First-principles data

| Crystal | Space group | Case | Method | Remark | Energy of formation [eV] |
|---|---|---|---|---|---|
| ScHf2ZrN4 | P2/m | neutral Sc vacancy, 32-atom cell, from the pure elements | DFT (r2SCAN) | - | 3.1 |
| BaScAuS3 | P21/m | neutral Au vacancy, 48-atom cell, from the pure elements | hybrid DFT (HSE06) | doubtful: it includes the strain energy of another functional's geometry | -0.2 |